DFT results

Crystal & Space group & Method & Result \\
\hline
Ba$_{4}$Ni$_{3}$V(P$_{2}$O$_{7}$)$_{4}$ & P1 & r²SCANh & r2SCANh band gap 1.63 eV \\
Mn$_{8}$VSi$_{15}$O$_{40}$ & P-1 & r²SCANh & r2SCANh band gap 2.31 eV \\
GdSc22CrTe12Se24 & Pmm2 & r²SCANh & r2SCANh band gap 1.38 eV \\
Ba4Mn3Cr(SO4)8 & C2 & r²SCANh & r2SCANh band gap 2.94 eV \\
BaFe(SO4)2 & P-1 & r²SCANh & r2SCANh band gap 3.00 eV; r²SCANh direct–fundamental gap difference 0.00 eV \\